Computed values

PBE+D3(BJ) gives a freestanding sheet of PtSe$_{2}$ (two monolayers stacked with a 180° twist, selenium above deeper-lying selenium) (remark: doubtful) an E$_{vac}$ − E$_{VBM}$ of 4.92 eV.
DFT-LDA gives a freestanding sheet of In$_{2}$SeS (2L, θ = 180°, Se atop In) (remark: doubtful) an E$_{vac}$ − E$_{VBM}$ of 6.24 eV.
r2SCAN+D3(BJ)+SOC gives a freestanding sheet of PtS$_{2}$ (bilayer, 180° twist, S on top of S) an E$_{vac}$ − E$_{VBM}$ of 6.35 eV.
PBE+D3(BJ) predicts that a freestanding sheet of BiSbSe$_{2}$Te (two monolayers in the same orientation, selenium above selenium) has an E$_{vac}$ − E$_{VBM}$ of 5.41 eV.
optB88-vdW predicts that a freestanding sheet of WSeTe (2L, θ = 180°, Te atop W) (remark: doubtful) has an E$_{vac}$ − E$_{VBM}$ of 5.57 eV.
HSEsol gives a freestanding sheet of SnS$_{2}$ (bilayer, 0° twist, S over deeper-lying S) an E$_{vac}$ − E$_{VBM}$ of 7.35 eV.
PBE+D3(BJ) predicts that a freestanding sheet of InS (bilayer, parallel stacking, S above a hollow site) has an E$_{vac}$ − E$_{VBM}$ of 6.11 eV.
DFT-LDA gives a freestanding sheet of CdCl$_{2}$ (2L, θ = 180°, Cl atop Cd) an E$_{vac}$ − E$_{VBM}$ of 7.97 eV.